{"compound": "Pd3Ge4", "space_group": "No. 166", "system": "(11-20) surface, 9.8 Å thick film", "method": "DFT (LDA)", "remark": "doubtful: it includes the strain energy of another functional's geometry", "surface energy [J/m2]": 1.20}